Calculated properties

Calculations on ScFe2B2 [I4/mmm] with DFT (PBE) yield a largest atomic moment of 1.52 μB, a magnetisation of 0.67 T, a size of the spin polarisation at Fermi level of 1 % and a lead of parallel spins over the best other order of 4 meV per magnetic atom. Calculations on LiAl(CO3)2 [R-3] (compare: mixture) with DFT (LDA) yield a volume in LDA of 8.26 Å³ per atom and a formation energy in LDA of -2.272 eV per atom.